Calculated properties

Calculations on an N atom (in C6H19AlN3; bonded to 2 C and Al, and to Hf of the surface) of reacted Al(NMe2)3 (turned into C6H19AlN3 (with H from the slab, on Hf and O)) on amorphous HfO2 with 6.7 OH per nm² (coverage 0.84 per nm²) with HSE06 ΔSCF on r2SCAN+rVV10 geometries (remark: its lab check passed, but had no case like this; one small patch, and a learned potential made the glass; other products may be lower) yield a core-level N 1s binding energy (from the vacuum level of the adsorbate-free surface, calibrated to one measured line) of 403.70 eV.
Calculations on the reaction O-H* + SbI3 → O-SbI2* + HI (first ligand exchange) on α-cristobalite SiO₂(101) with 4.9 Q3 silanols (single Si-OH) per nm² (A = 1.63 nm² per surface cell) with RPBE//r2SCAN+rVV10 (remark: r2SCAN+rVV10 missed its lab check on barriers; a higher saddle may lie on the way) yield an activation barrier (from the adsorbed state) of 1.22 eV, a transition-state energy (relative to the separated reactants) of 1.36 eV, a reverse barrier (from the adsorbed products) of 0.32 eV and an overall barrier (largest rise from any state to a later one, desorption included) of 1.36 eV.
With r2SCAN, we obtain for a defect pair of substitutional tin and substitutional selenium in c-Si (lowest-energy configuration for each charge state) a transition level above valence band (+1/0) of 0.62 eV, a pressure coefficient of the transition level's height above the valence band (+1/0) of -10 meV/GPa and a pressure coefficient of the transition level's depth below the conduction band (+1/0) of -8 meV/GPa.
Calculations on Mn on Al's site in alpha-Al2O3 (R-3c) (net spin 4 μB at charge 0 and 5 μB at charge -1) with r2SCAN (remark: such values missed their lab check) yield a relaxation energy (charge 0, from the geometry of charge -1) of 1.49 eV, a Huang Rhys factor (charge 0, from the geometry of charge -1) of 24, an effective phonon energy (charge 0, along the 0/-1 configuration coordinate) of 54 meV, a relaxation energy (charge -1, from the geometry of charge 0) of 1.58 eV, a Huang Rhys factor (charge -1, from the geometry of charge 0) of 27 and an effective phonon energy (charge -1, along the 0/-1 configuration coordinate) of 50 meV.
Calculations on the surface reaction Mo(CH₃NCH₂)* ⟶ Mo* + CH₃NCH₂* over Si-terminated Mo₃Si (110) bearing 17.7 Si per nm² of precoverage (in-plane cell area 1.35 nm²) with RPBE//rev-vdW-DF2 (remark: the surface itself rearranges; an adsorbed state may be short-lived; the barrier may be too high, as the path starts above the reactants' lowest state; the search may have missed a lower arrangement of the layer; only an estimate, as no saddle converged) yield a reverse activation barrier from the separately adsorbed products of 1.52 eV.